SnPb3Te4 (P4/mmm, no. 123)
functional: PET-OMAD-S (machine-learned potential)
E_f: -0.35 eV per atom

SnMg4Se4Te (R3m, no. 160)
functional: rev-vdW-DF2
E_f: -1.03 eV per atom

Ga8ScBa (C2/m, no. 12)
functional: GGA-PBEsol
E_f: -0.36 eV per atom

FeCr2Na3O6 (C2/m, no. 12)
functional: PBE+U
E_f: -2.11 eV per atom

ordered Si0.25Ge0.75 (C2/m, no. 12)
functional: GGA-PBE
E_f: 0.01 eV per atom

Bi3MnTb5 (P6_3/mcm, no. 193)
functional: GGA-PBE
E_f: -0.48 eV per atom

C14 Co2Ta
functional: GGA-PBE
E_f: -0.21 eV per atom

AlCo8Ta3 (R3m, no. 160)
functional: PET-OMat-S (machine-learned potential)
E_f: -0.24 eV per atom

GeSb2Te4 (I-4m2)
functional: AM05
E_f: -0.01 eV per atom
measured: GeSb2Te4 (phase not stated): formation enthalpy = -92 kJ/mol

Ni3IrGeSi3 (Pm, no. 6)
functional: GGA-PBE
remark: doubtful: it includes the strain energy of another functional's geometry
E_f: -0.46 eV per atom

Ga3Ta (I4/mmm, no. 139)
functional: PET-OMat-S (machine-learned potential)
E_f: -0.16 eV per atom

Bi2Na (Fd-3m, no. 227)
functional: GGA-PBEsol
E_f: -0.14 eV per atom

In2SbBr (Cm, no. 8)
functional: GGA-PBEsol
remark: doubtful: it includes the strain energy of another functional's geometry
E_f: -0.22 eV per atom

ordered W0.2Mo0.8C (Amm2, no. 38)
functional: GGA-PBEsol
E_f: -0.23 eV per atom

HfZrS2Se2 (P-3m1, no. 164)
functional: PBE+D3(BJ)
E_f: -1.51 eV per atom

SnMo3Te8, free-standing 2D crystal
functional: r²SCAN
remark: doubtful: it includes the strain energy of another functional's geometry
E_f: -0.13 eV per atom

Mo2WSi6 (C222, no. 21)
functional: GGA-PBE
remark: doubtful: it includes the strain energy of another functional's geometry
E_f: -0.39 eV per atom

GeSc2Se2Te2 (I-4m2, no. 119)
functional: GGA-PBE
E_f: -0.98 eV per atom

Mo3NbSe8 (P-6m2, no. 187)
functional: PET-MAD-S 1.6 (machine-learned potential)
remark: doubtful: it includes the strain energy of another functional's geometry
E_f: -0.79 eV per atom

AgLiSb2F12 (R-3m)
functional: GGA-PBE
remark: doubtful: it includes the strain energy of another functional's geometry
E_f: -2.26 eV per atom

HfTi2TaSi4 (Pmmm)
functional: LAK
remark: doubtful: it includes the strain energy of another functional's geometry
E_f: -0.31 eV per atom

PdCo5 (P-3m1, no. 164)
functional: MACE-MPA-0 (machine-learned potential)
E_f: 0.06 eV per atom

Sn6SSe3Te2 (C2/m, no. 12)
functional: optB86b-vdW
remark: doubtful: it includes the strain energy of another functional's geometry
E_f: -0.43 eV per atom

ZrGe2SiO8 (C2, no. 5)
functional: GGA-PBEsol
E_f: -2.35 eV per atom

Pb5GeSi2 (Cm, no. 8)
functional: r²SCAN+D3(BJ)
remark: doubtful: it includes the strain energy of another functional's geometry
E_f: 0.34 eV per atom

ordered HgSe0.5Te0.5 (P-4m2, no. 115)
functional: PET-OMat-S (machine-learned potential)
E_f: -0.17 eV per atom

TaNb2HfC4 (R3m, no. 160)
functional: DFT-LDA
remark: doubtful: it includes the strain energy of another functional's geometry
E_f: -0.80 eV per atom

AlGaInAs3 (P3m1, no. 156)
functional: WC
remark: doubtful: it includes the strain energy of another functional's geometry
E_f: -0.29 eV per atom

Ba2Ag2CSe (P-6m2)
functional: TPSS
remark: doubtful: it includes the strain energy of another functional's geometry
E_f: -0.09 eV per atom

ordered PbGe0.25Sn0.75 (P2, no. 3)
functional: PET-OMat-S (machine-learned potential)
E_f: 0.19 eV per atom

WHfN2 (Cm, no. 8)
functional: GGA-PBEsol
E_f: -1.01 eV per atom

NiTiSi2 (P4/mmm, no. 123)
functional: GGA-PBE
E_f: -0.51 eV per atom